Calculated properties

compound, space group, functional, result
In3AsSe3, Cm, r2SCAN+rVV10, bulk modulus 33 GPa
Hf3O12Sc4, "P-1, triclinic", r2SCAN, energy of formation -3.82 eV per atom
Co3GaMn2, "Cmmm, orthorhombic", r2SCAN, net moment 0.00 μB per atom
B15Cu16GaSe32, "I-4, tetragonal", r2SCANh, computed band gap 2.34 eV